DFT results

[MS1] low-temperature orthorhombic NaCN in Pmmn, (001) surface, 19.4 Å film: electron affinity χ = 2.4 eV